Simulation summary

compound	symmetry	system	functional	remark	substitution energy E_sub [eV]
4H-SiC	P63mc	Se substituting for Si (site 2 of 2), 1 in 16	SevenNet-0 (machine-learned potential)	-	3.68
La2RhSe	R-3m	S(Se) center, site fraction 1/7	HSE	doubtful: it includes the strain energy of another functional's geometry	-0.13
SnSiTe3	P-1	As(Te) center (site 2 of 3), site fraction 1/18	PET-MAD-S 1.6 (machine-learned potential)	-	1.06
InGa4BAs6	P-4m2	Sn(In) center, site fraction 1/4	HSE	-	1.30
Sn3Si5	I-42m	Sb substituting for Sn (site 2 of 2), 1 in 15	DFT-LDA	doubtful	0.74
Pt3Al	P4/mbm	Co substituting for Al, 1 in 8	optB88-vdW	doubtful: it includes the strain energy of another functional's geometry	3.13
FePt2Cu	Pmmm	Ru(Fe) center, site fraction 1/8	GAM	doubtful: it includes the strain energy of another functional's geometry	1.36
La8Ge5Bi	I-4	Si(Ge) center (site 1 of 2), site fraction 1/10	DFT-LDA	doubtful: it includes the strain energy of another functional's geometry	0.43